When Np2O2Cl5 in #12 is calculated with r2SCAN+U, the theoretical energy gap for the semiconducting spin direction is 2.68 eV.

We ran DFT-r2SCAN on Tl3Cu2ZnF9 in #164 and found that its theoretical energy gap for the semiconducting spin direction is 4.45 eV.

When Sr3Co2AmO8 in P1 is calculated with r2SCAN+U, the theoretical energy gap for the semiconducting spin direction is 1.88 eV.

We ran r2SCAN+U on titanium monoxide in #1 and found that its theoretical energy gap for the semiconducting spin direction is 0.25 eV.